Simulation summary

DFT-LDA gives chalcopyrite CuBSe2 (remark: doubtful: it includes the strain energy of another functional's geometry) an E_f of -0.12 eV/atom.